h-BN, C–C defect pair (C_N–C_N), at the measured lattice, charge -1, spin 1/2, about C2v symmetry, nucleus: B with 2 N at 1.45 to 1.46 Å and 1 C at 1.48 Å, 1.48 Å from the atom with the most spin, mean of 2 alike by PBEsol on HSE06 geometries => isotropic ¹¹B hyperfine coupling constant -7.98 MHz, ¹¹B anisotropic hyperfine constant b (A∥ = a + 2b) -1.80 MHz, boron-11 quadrupole coupling constant (QCC) 3.79 MHz, Voronoi spin population of the atom 0.038 electrons